1. orthorhombic Zn2NCl in #33: an independent-particle absorption spectrum (r2SCAN+rVV10, shifted to HSE06's gap) optical birefringence at 589 nm 0.045, index of refraction n for 589 nm light 2.11, theoretical absorption onset relative to the band gap 0.07 eV